DFT results

Cu2CdSnTeSe3 [Cm], (110) surface, ending in half a plane of Cd over Te and, on the other side, ending in half a plane of Cd over Se by r2SCAN+rVV10 → mean surface energy γ 0.58 J/m^2, half the trace of the mean surface stress tensor (tensile positive) 0.1 N/m
cubic strontium iron niobate (100) surface [Fm-3m, No. 225], top layer FeNbO4, then Sr2O2 and, on the other side, top layer Sr2O2, then FeNbO4 by r2SCAN+U → mean surface energy γ 1.23 J/m^2, occupied surface-state energy referenced to the valence band top 0.64 eV, half the trace of the mean surface stress tensor (tensile positive) 2.0 N/m
Ba3LaB24 [P4/mmm], (001) surface, ending in half a plane of Ba over B, 4 B, B, Ba, B, 4 B, B and Ba and, on the other side, ending in half a plane of Ba over B, 4 B, B and La by r²SCAN → mean surface energy γ 2.48 J/m^2, half the trace of the mean surface stress tensor (tensile positive) 1.1 N/m
cubic CdNi4Tm (100) surface [F-43m, No. 216], top layer Cd, then 2 Ni and, on the other side, top layer 2 Ni, then Tm by r²SCAN → mean surface energy γ 2.05 J/m^2, half the trace of the mean surface stress tensor (tensile positive) 1.6 N/m
low-temperature trivanadium pentoxide (001) surface, top layer 2 O, then 2 V, O, O, 2 V, O, O, 2 V, 2 O, 2 O, 2 O, 2 V and 2 O and, on the other side, top layer 2 O, then 2 O and 2 V by r2SCAN+U → mean surface energy γ 1.24 J/m^2, half the trace of the mean surface stress tensor (tensile positive) 0.2 N/m
Co2VAl [Fm-3m], (111) surface, ending in Co over Al and, on the other side, ending in V over Co by r²SCAN → mean surface energy γ 3.14 J/m^2, half the trace of the mean surface stress tensor (tensile positive) 2.0 N/m
MgCdSi2As4 [I-4], (001) surface, ending in half a plane of As over CdSi and, on the other side, ending in half a plane of As over MgSi by r²SCAN → mean surface energy γ 0.94 J/m^2, occupied surface-state energy referenced to the valence band top 0.29 eV, offset of the empty surface band minimum below the bulk CBM 0.56 eV, half the trace of the mean surface stress tensor (tensile positive) 1.2 N/m
trigonal FeY6Si2S14 (10-10) surface [P3, No. 143], top layer S, then S and Y by r²SCAN → mean surface energy γ 0.67 J/m^2, half the trace of the mean surface stress tensor (tensile positive) 1.1 N/m
Cr3CAs [Cmcm], (001) surface, ending in CrAs over Cr and, on the other side, ending in Cr over C by r²SCAN → mean surface energy γ 1.75 J/m^2, half the trace of the mean surface stress tensor (tensile positive) 1.9 N/m
trigonal Ir2NiF9 (10-10) surface [P321, No. 150], top layer a half-occupied layer of NiF, then F by r²SCAN → mean surface energy γ 0.69 J/m^2, half the trace of the mean surface stress tensor (tensile positive) -0.2 N/m
tetragonal ZnCd2MgTe4 (102) surface [I-4, No. 82], top layer Te, then MgCd2ZnTe3 and, on the other side, top layer MgCd2ZnTe3, then Te by r2SCAN+rVV10 → mean surface energy γ 0.41 J/m^2, half the trace of the mean surface stress tensor (tensile positive) 0.2 N/m
tetragonal SnRhCrO6 (001) surface [P42nm, No. 102], top layer a half-occupied layer of CrO2, then SnO2 and, on the other side, top layer a half-occupied layer of CrO2, then RhO2 by r²SCAN → mean surface energy γ 2.00 J/m^2, half the trace of the mean surface stress tensor (tensile positive) 0.3 N/m
tetragonal Pd5MgAs (100) surface [P4/mmm, No. 123], top layer Pd3As, then MgPd2 and, on the other side, top layer MgPd2, then Pd3As by r²SCAN → mean surface energy γ 1.50 J/m^2, half the trace of the mean surface stress tensor (tensile positive) 1.4 N/m
orthorhombic CaNi2O5 (011) surface [Pmmn, No. 59], top layer O, then O (out of NiO) and Ca and, on the other side, top layer O, then Ni (out of NiO), O and NiO by r²SCAN → mean surface energy γ 0.78 J/m^2, offset of the empty surface band minimum below the bulk CBM 0.14 eV, half the trace of the mean surface stress tensor (tensile positive) -0.2 N/m
L12 InPt3 (100) surface, top layer PtIn, then 2 Pt and, on the other side, top layer 2 Pt, then PtIn by r²SCAN → mean surface energy γ 1.70 J/m^2, half the trace of the mean surface stress tensor (tensile positive) 2.1 N/m
Ba3TiS5 [I4/mcm], (110) surface, ending in Ba2S2 over Ba and, on the other side, ending in Ba over 2 S by r2SCAN+rVV10 → mean surface energy γ 0.75 J/m^2, occupied surface-state energy referenced to the valence band top 0.31 eV, half the trace of the mean surface stress tensor (tensile positive) 0.5 N/m
tetragonal AlFe5Ti4 (001) surface [P4/mmm, No. 123], top layer Al, then Fe and, on the other side, top layer Fe, then Ti by r²SCAN → mean surface energy γ 2.87 J/m^2, half the trace of the mean surface stress tensor (tensile positive) 0.6 N/m
tetragonal Hg2Sr3 (110) surface [P4/mbm, No. 127], top layer Hg, then 2 Sr and, on the other side, top layer Sr, then Sr2Hg2 by r²SCAN → mean surface energy γ 0.51 J/m^2, half the trace of the mean surface stress tensor (tensile positive) 0.6 N/m
orthorhombic NiNbTe5 (021) surface [Cmcm, No. 63], top layer Te, then Nb (out of NbTe) and Te and, on the other side, top layer Te (out of NbTe), then Te by r2SCAN+rVV10 → mean surface energy γ 0.43 J/m^2, half the trace of the mean surface stress tensor (tensile positive) 0.2 N/m
tetragonal ordered GeTe0.8Se0.2 (1110) surface [I4/mmm, No. 139], top layer Ge4.5Te4Se (out of Ge5Te4Se), then Ge5Te4Se and, on the other side, top layer 0.5 Ge (out of Ge5Te4Se), then Ge5Te4Se by r2SCAN+rVV10 → mean surface energy γ 0.47 J/m^2, half the trace of the mean surface stress tensor (tensile positive) 0.1 N/m
monoclinic V3Te4 (001) surface [C2/m, No. 12], top layer a half-occupied layer of V, then Te by r²SCAN → mean surface energy γ 0.77 J/m^2, half the trace of the mean surface stress tensor (tensile positive) -0.3 N/m
orthorhombic CoFeB2 (100) surface [Amm2, No. 38], top layer CoB, then FeB and, on the other side, top layer FeB, then CoB by r²SCAN → mean surface energy γ 3.11 J/m^2, half the trace of the mean surface stress tensor (tensile positive) 2.6 N/m
Pt8Al21 [I41/a], (110) surface, ending in Al over Al, Al and PtAl and, on the other side, ending in Al over Al and PtAl by r²SCAN → mean surface energy γ 1.51 J/m^2, half the trace of the mean surface stress tensor (tensile positive) 1.1 N/m
BaSi4O9 [P321], (01-11) surface, ending in O over SiO2, BaSiO3, SiO2, SiO, SiO2, BaSiO3, SiO2, O, O and Si2O2 and, on the other side, ending in O over Si2O2 by r²SCAN → mean surface energy γ 1.36 J/m^2, half the trace of the mean surface stress tensor (tensile positive) -0.2 N/m